Computed values

We ran MACE-MPA-0 (machine-learned potential) on cubic perovskite PbCsF$_{3}$ (+1.5% (001) biaxial strain) (remark: without LO-TO splitting) and found that its top optical phonon is 145 cm⁻¹.
When InMnNa$_{2}$F$_{7}$ in Ima2 is calculated with PBE+U, the energy of formation is -2.9 eV per atom.